| formula | system | theory | r_Ir–Cl (breaking bond) [Å] | Mayer bond order of the breaking Ir–Cl bond | Si···Cl separation in the nascent bond [Å] | Si–Cl Mayer bond order (forming bond) |
|---|---|---|---|---|---|---|
| transition state of the gas-phase abstraction reaction between IrCl(CO)3 and SiH3 to give Ir(CO)3 and SiH3Cl | doublet pathway | ωB97X-D3(BJ) | 2.45 | 0.37 | 2.23 | 0.81 |